DFT results

Calculations on Pb5HgSe3Te3 (P3m1) with MACE-MPA-0 (machine-learned potential) yield a formation energy of -0.41 eV/atom. With Stillinger-Weber (force field), we obtain for Cd2HgSe3 (P3m1) (on the lattice of Cd2HgS3) a shear modulus (Hill average) of 28.86 GPa, a Young's modulus (Hill average) of 76.38 GPa, an elastic constant C11 of 113.6 GPa, an elastic constant C12 of 52.52 GPa, an elastic constant C13 of 49.67 GPa and an elastic constant C33 of 116.9 GPa. Calculations on TaCu3 (Fm-3m) with HSE06 hybrid DFT yield a bulk modulus of 176 GPa. With HSE06 hybrid DFT, we obtain for Sr2AgO2Br (R-3m) (remark: doubtful: it includes the strain energy of another functional's geometry) a formation energy of -2.09 eV/atom. With r2SCAN meta-GGA, we obtain for Ca5Ga2P4 (Cmce) (at 2 GPa) a density of states within about 0.4 eV of the Fermi level of 0.154 states/eV per atom. Calculations on MgHg2ZnTe4 (Pmm2) (-3% uniaxial strain along [001], other dimensions held) with optB88-vdW yield a computed band gap of 0.46 eV. Calculations on Sr2RhCdN (P4/mmm) (on the lattice of Sr2RhZnN) with DFT (PBEsol) yield an elastic constant C33 of 302.1 GPa, an elastic constant C44 of 36.35 GPa, a Poisson's ratio (Hill average) of 0.287, a longitudinal speed of sound in a polycrystal of 4.567 km/s, a transverse speed of sound in a polycrystal of 2.495 km/s and an elastic Debye temperature of 298.4 K. Calculations on Fe4CoPb2 (R-3m) with DFT (PBEsol) yield a density of states within about 0.2 eV of the Fermi level of 0.612 states/eV per atom, a spin polarisation near the Fermi level of -19.23 % and a largest spin moment on one atom of 2.543 μB. With DFT (PBEsol), we obtain for Pb3HgTe4 (P-1) (P-1 order) (remark: doubtful: a label or description may not fit the structure that was computed) an energy relative to the C2/m order of 0.076 meV/atom. Calculations on WCo2Zn (P4/mmm) (-1.6% biaxial strain in the (001) plane) with LAK yield a density of states within about 0.2 eV of the Fermi level of 0.568 states/eV per atom and a mean Fermi velocity of 4.911 10⁵ m/s. With PET-OMat-S+D3(BJ) (machine-learned potential), we obtain for SnTiBr6 (C2/m) a shear modulus (Hill average) of 9.86 GPa, a Young's modulus (Hill average) of 25.09 GPa and a Poisson's ratio (Hill average) of 0.272. Calculations on PdPtB (P2/m) (+2.25% biaxial strain in the (001) plane, other dimensions held) with HSE06 hybrid DFT yield a density of states within about 0.2 eV of the Fermi level of 0.224 states/eV per atom, an energy relative to the unstrained cell of 17.12 meV/atom and a mean in-plane stress, positive in tension of 8.880 GPa.